formula	symmetry	system	method	remark	result	experiment
ScPd5S	P4/mmm	-	DFT-PBEsol	-	lattice constant a 3.950 Å; lattice constant c 6.836 Å; density 9.481 g/cm³; mean distance to the nearest neighbour 2.544 Å	-
Zr3N4	R-3m	-1.6% biaxial strain in the (0001) plane	DD-RSH-CAM	-	computed smallest direct gap 2.252 eV	unstrained Zr3N4 (cubic (c-Zr3N4), I-43d): band gap = 1.6 eV
ordered Mg$_{0.6}$Zn$_{0.4}$O	C2/m	biaxially strained by +1.5% in the (010) plane	rigid-ion Morse (force field)	-	lowest optical phonon at the zone centre (negative if imaginary) 141.8 cm⁻¹	-
BaCuO$_{2}$	Cmcm	-	r2SCAN+rVV10	-	formation energy -1.89 eV/atom	-
CoGe$_{2}$	Cmce	-	DFT-HSE06	-	computed band gap 0.00 eV	CoGe2 (phase not stated): band gap = 0 eV (metallic, no gap)
GaMgSc$_{2}$	P4/mmm	-	DFT-HSE06	-	bulk modulus 67 GPa	-
BCl$_{2}$KMg$_{2}$O$_{3}$	R32	-	SevenNet-l3i5+D3(BJ) (machine-learned potential)	-	volume 21.2 Å³/atom	-
BrCl$_{5}$Cs$_{2}$Ge	I4mm	+1.6% [110] uniaxial strain	DFT-r2SCAN	-	lowest optical phonon at the zone centre (negative if imaginary) 46.56 cm⁻¹	-
Cd$_{3}$PbSeTe$_{3}$	Pmm2	-	DFT (LDA)	doubtful	hole mass (harmonic mean over directions) 0.799 m_e	-
CuInTe$_{2}$	I$\bar{4}$2d	biaxially strained by -1.5% in the (110) plane	DFT-PBEsol	-	energy relative to the unstrained cell 3.787 meV/atom; mean in-plane stress, positive in tension -1.382 GPa	-
ZrNi2P2	I4/mmm	+1% biaxial strain in the (100) plane, other dimensions held	CHGNet 0.3.0 (machine-learned potential)	-	lowest optical phonon at the zone centre (negative if imaginary) -49.17 cm⁻¹	-
BaO3	Aea2	at 7.5 GPa	r2SCAN+D3(BJ)	-	computed band gap 3.41 eV	-
Al$_{2}$InN$_{3}$	P3m1	-1% [0001] uniaxial strain	DFT-r2SCAN	without LO-TO splitting	highest zone-center phonon frequency 815 cm-1	-
AlNSiTi	P6$_{3}$mc	-	MACE-MPA-0 (machine-learned potential)	doubtful: it relaxed to a cell whose proportions differ from the given one's by over 8%	lowest optical phonon at the zone centre (negative if imaginary) 27.35 cm⁻¹	-
Co$_{3}$Fe$_{2}$Mn	P4mm	-	PBEsol+DMFT	-	computed band gap 0.00 eV	-
CdO$_{6}$Sn$_{2}$Zn	R3	-	MACE-MPA-0 (machine-learned potential)	-	bulk modulus 161 GPa	-
Ba$_{4}$SSe$_{2}$Te	Pmmm	-	DFT-r2SCAN	doubtful	mean electron effective mass 0.42 m_e	-
AuBe$_{2}$GaSe$_{4}$	I$\bar{4}$2m	-	revTPSS	-	volume 20.6 Å³/atom	-
Cu$_{3}$Pd$_{2}$	C2/m	-	AM05	-	density of states within about 0.2 eV of the Fermi level 0.324 states/eV per atom	-
Hf$_{2}$NbSe$_{2}$Te$_{4}$	P3m1	-	HSE06+D3(BJ)	-	density of states within about 0.2 eV of the Fermi level 0.330 states/eV per atom; shear modulus (Hill average) 36.45 GPa; Young's modulus (Hill average) 85.41 GPa; elastic constant C11 119.4 GPa; elastic constant C12 19.86 GPa; elastic constant C13 13.54 GPa	-
ZrCoNiSi2	I-4m2	+2% uniaxial strain along [001]	HISS	-	volume 13.7 Å³/atom	-
InPdZr$_{2}$	P4/mmm	-	N12	-	formation energy -0.47 eV/atom	-
B$_{6}$Hf$_{2}$Zr	P6/mmm	-	DFT-r2SCAN	-	resistivity from phonons at 300 K (in the basal plane) 4.837 μΩ cm; resistivity from phonons at 300 K (along c) 5.823 μΩ cm; electron-phonon coupling constant λ 0.132; electrons' mean free path at 300 K 45.45 nm	-
Al$_{3}$InP$_{3}$Sb	R3m	-	DFT-HSE06	-	computed smallest direct gap 1.330 eV; hole mass (harmonic mean over directions) 0.273 m_e	-
ordered CdS$_{0.4}$Se$_{0.6}$	R3m	biaxially strained by -0.5% in the (0001) plane	DFT-HSE06	without LO-TO splitting	highest zone-center phonon frequency 291 cm-1	-
AlNTi$_{2}$ MAX phase	-	-	WC	-	computed band gap 0.00 eV	band gap = 0 eV (MAX phase, a metal, no gap)
Al$_{4}$LuY$_{3}$	Im$\bar{3}$m	-	DFT-r2SCAN	-	volume 22.9 Å³/atom	-
ScGaAlN3	P3m1	-	DFT-r2SCAN	-	mean electron effective mass 0.50 m_e	-
HfP$_{6}$Sc$_{3}$Ta$_{2}$	C2/m	-	DFT-r2SCAN	-	formation energy -1.31 eV/atom	-
KNa$_{2}$Sb	R3m	-	DFT-PBEsol	-	lowest optical phonon at the zone centre (negative if imaginary) 71.91 cm⁻¹	-
CdPb$_{3}$SSe$_{3}$	Imm2	+1% biaxial strain in (001), no Poisson relaxation	GLLB-SC	-	computed band gap 1.67 eV	-
In4GaAlP6	P3m1	-	GFN1-xTB (tight binding)	-	volume 24.7 Å³/atom	-